{"formula": "Al2GaAgCa", "sg": "I4mm, No. 107", "xc": "HSE06", "lowest ω_opt(Γ) (< 0 if imaginary) [cm^-1]": 110.2}
{"formula": "CdCu2GeS2Se2", "sg": "Fmm2, No. 42", "xc": "LDA", "lowest ω_opt(Γ) (< 0 if imaginary) [cm^-1]": 49.92}